Formula & Symmetry & Case & Theory & Remark & Formation energy relative to that of off-center N on Si's site [eV] \\
\hline
NiSi & Pnma & N at a vacancy of Ni near Ni on Si's site & PBEsol & not checked against measurements & -0.20 \\